DFT results

Sn4SSe2Te in R3m / DFT (r2SCAN) / D_calc 5.804 g/cc / mean NN distance 2.899 Å / unit-cell edge length a 4.267 Å